Computed values

- Hf2IrRhFe2Ga2 [P-4m2, No. 115]: DFT (PBEsol) R at 589 nm 49.45 %, RI at 589 nm 3.911, extinction coefficient κ (λ = 589 nm) 2.614, RI at 193 nm 1.679, extinction coefficient κ (λ = 193 nm) 2.231
- Zr2Ta3Cr [R-3m, No. 166], uniaxial [1-100] strain of +1.2%: r2SCAN meta-GGA R at 589 nm 58.41 %, RI at 589 nm 3.796, extinction coefficient κ (λ = 589 nm) 3.675, RI at 193 nm 1.550, extinction coefficient κ (λ = 193 nm) 2.579
- antiperovskite Sr3SnO [Pm-3m]: DFT (PBEsol) R at 589 nm 39.83 %, RI at 589 nm 3.388, extinction coefficient κ (λ = 589 nm) 1.808, RI at 193 nm 0.810, extinction coefficient κ (λ = 193 nm) 1.330
- GeSi5C5Sn [Pmm2, No. 25]: r2SCAN meta-GGA R at 589 nm 18.39 %, RI at 589 nm 2.465, extinction coefficient κ (λ = 589 nm) 0.275, RI at 193 nm 2.697, extinction coefficient κ (λ = 193 nm) 2.347
- Sn6S2PoTe3 [C2/m, No. 12], uniaxial [010] strain of +2.25%: SOGGA R at 589 nm 72.48 %, extinction coefficient κ (λ = 589 nm) 5.535, RI at 193 nm 1.190, extinction coefficient κ (λ = 193 nm) 2.064
- Hf4InC2Bi [P-6m2, No. 187]: rMS-RPBEl R at 589 nm 49.20 %, RI at 589 nm 3.093, extinction coefficient κ (λ = 589 nm) 2.757, RI at 193 nm 1.546, extinction coefficient κ (λ = 193 nm) 2.375
- Pd8Al [C2/m, No. 12], using the Au8Al cell parameters: r2SCAN meta-GGA R at 589 nm 64.24 %, RI at 589 nm 2.095, extinction coefficient κ (λ = 589 nm) 3.723, RI at 193 nm 1.014, extinction coefficient κ (λ = 193 nm) 1.342
- CuGa2PSe2 [I-4m2, No. 119], using the CuGa2AsSe2 cell parameters: DFT (PBEsol) R at 589 nm 31.25 %, RI at 589 nm 3.342, extinction coefficient κ (λ = 589 nm) 0.768, RI at 193 nm 1.715, extinction coefficient κ (λ = 193 nm) 2.663
- AsP3 [R3m, No. 160], (0001) biaxial strain, ε = -0.75%: r2SCAN+D3(BJ) R at 589 nm 31.99 %, RI at 589 nm 3.505, extinction coefficient κ (λ = 589 nm) 0.567, RI at 193 nm 1.556, extinction coefficient κ (λ = 193 nm) 2.398
- BTe [P-3m1, No. 164]: HSE06+BSE R at 589 nm 29.57 %, RI at 589 nm 3.384
- TaNiGe [Pnma]: DFT (PBEsol) R at 589 nm 47.89 %, RI at 589 nm 3.542, extinction coefficient κ (λ = 589 nm) 2.561, RI at 193 nm 2.094, extinction coefficient κ (λ = 193 nm) 2.174
- Ba2Cu2PAs [P-6m2, No. 187]: r2SCAN meta-GGA R at 589 nm 40.94 %, RI at 589 nm 3.703, extinction coefficient κ (λ = 589 nm) 1.720, extinction coefficient κ (λ = 193 nm) 1.791
- Mg2Y3 [P4/mmm, No. 123]: optPBE-vdW R at 589 nm 57.14 %, RI at 589 nm 2.665, extinction coefficient κ (λ = 589 nm) 3.382, extinction coefficient κ (λ = 193 nm) 1.975
- PdO2F5 [P1, No. 1], 1 GPa: rev-vdW-DF2 R at 589 nm 30.61 %, RI at 193 nm 0.196, extinction coefficient κ (λ = 193 nm) 0.836
- MoIr3Pt4 [I4/mmm, No. 139]: DFT (PBEsol) R at 589 nm 73.28 %, RI at 589 nm 2.909, extinction coefficient κ (λ = 589 nm) 5.316, RI at 193 nm 1.128, extinction coefficient κ (λ = 193 nm) 1.888
- Cr4Mo3 [C2/m, No. 12]: BEEF-vdW R at 589 nm 66.54 %, RI at 589 nm 3.937, extinction coefficient κ (λ = 589 nm) 4.763, RI at 193 nm 0.735, extinction coefficient κ (λ = 193 nm) 2.824
- Ta2TiWCo8 [P-4m2], at 6 GPa: DFT (PBEsol) R at 589 nm 63.63 %, RI at 589 nm 2.698, extinction coefficient κ (λ = 589 nm) 4.000, RI at 193 nm 1.266, extinction coefficient κ (λ = 193 nm) 2.518
- Nb7Ge [I4/mmm, No. 139]: DFT (PBEsol) R at 589 nm 61.49 %, RI at 589 nm 2.760, extinction coefficient κ (λ = 589 nm) 3.812, RI at 193 nm 1.019, extinction coefficient κ (λ = 193 nm) 2.710
- mercury selenide [P6_3/mmc, No. 194]: DFT-LDA R at 589 nm 34.07 %, RI at 589 nm 3.375, extinction coefficient κ (λ = 589 nm) 1.155, RI at 193 nm 1.432, extinction coefficient κ (λ = 193 nm) 1.665 [measured: HgSe (F-43m): refractive index = 3.46 (at 589 nm)]
- zinc oxide [P3m1, No. 156], (0001) biaxial strain, ε = +3.6%: HSE06 hybrid DFT R at 589 nm 12.15 %, RI at 589 nm 2.070, extinction coefficient κ (λ = 589 nm) 0.001, RI at 193 nm 1.907, extinction coefficient κ (λ = 193 nm) 0.373 [measured: unstrained ZnO (P63mc): refractive index = 2.008 (298 K)]
- Al3B4N6As [R3m], +1.6% biaxial strain in the (0001) plane, other dimensions held: DFT (PBEsol) R at 589 nm 11.52 %, RI at 589 nm 2.015, extinction coefficient κ (λ = 589 nm) 0.137, RI at 193 nm 2.766, extinction coefficient κ (λ = 193 nm) 1.188
- In2AlGaTe4 [Cm, No. 8]: DFT (PBEsol) R at 589 nm 50.48 %, RI at 589 nm 4.822, extinction coefficient κ (λ = 589 nm) 2.248, RI at 193 nm 1.002, extinction coefficient κ (λ = 193 nm) 2.308
- Ag6InSn [P-6m2, No. 187]: LAK R at 589 nm 75.59 %, RI at 589 nm 1.566, extinction coefficient κ (λ = 589 nm) 4.368, RI at 193 nm 0.900, extinction coefficient κ (λ = 193 nm) 1.446
- LuInSc2Tl4Se8 [C2/m, No. 12], 2 GPa: r2SCAN meta-GGA R at 589 nm 31.95 %, RI at 589 nm 3.587, extinction coefficient κ (λ = 589 nm) 0.215, RI at 193 nm 1.241, extinction coefficient κ (λ = 193 nm) 2.140
- GeSnS2Te2 [P-3m1, No. 164]: rev-vdW-DF2 R at 589 nm 45.83 %, RI at 589 nm 2.776, extinction coefficient κ (λ = 589 nm) 2.498, RI at 193 nm 1.417, extinction coefficient κ (λ = 193 nm) 2.033
- KCO2H [Cmcm, No. 63], (100) biaxial strain, ε = +2%: r2SCANh R at 589 nm 4.088 %, RI at 589 nm 1.507, extinction coefficient κ (λ = 589 nm) 0.000, RI at 193 nm 1.746, extinction coefficient κ (λ = 193 nm) 0.007
- Ru4Pd4Ni [I4/mmm, No. 139], uniaxial [001] strain of +3%: r2SCAN meta-GGA R at 589 nm 76.86 %, RI at 589 nm 2.649, RI at 193 nm 0.746, extinction coefficient κ (λ = 193 nm) 2.114
- ZrAgGe [P4/nmm], on the lattice of ZrCuGe: DFT (PBEsol) R at 589 nm 48.15 %, RI at 589 nm 3.533, extinction coefficient κ (λ = 589 nm) 2.590, RI at 193 nm 2.176, extinction coefficient κ (λ = 193 nm) 1.955
- Ba2Mg6In [P-3m1, No. 164]: r2SCAN meta-GGA R at 589 nm 68.52 %, RI at 589 nm 1.860, extinction coefficient κ (λ = 589 nm) 3.931, RI at 193 nm 0.366, extinction coefficient κ (λ = 193 nm) 1.339
- CaLaPt2Ni6B2 [P6/mmm], -2% biaxial strain in the (0001) plane: r2SCAN meta-GGA R at 589 nm 54.33 %, RI at 589 nm 3.071, extinction coefficient κ (λ = 589 nm) 3.213, RI at 193 nm 1.339, extinction coefficient κ (λ = 193 nm) 1.840
- Sr2Rh2GeSi [P4mm]: vdW-DF2 R at 589 nm 42.30 %, RI at 589 nm 2.157, extinction coefficient κ (λ = 589 nm) 2.233, RI at 193 nm 1.287, extinction coefficient κ (λ = 193 nm) 1.381
- Sr2Ir2GeSi [P4mm, No. 99]: vdW-DF2 R at 589 nm 41.56 %, RI at 589 nm 2.523, extinction coefficient κ (λ = 589 nm) 2.204, RI at 193 nm 1.337, extinction coefficient κ (λ = 193 nm) 1.663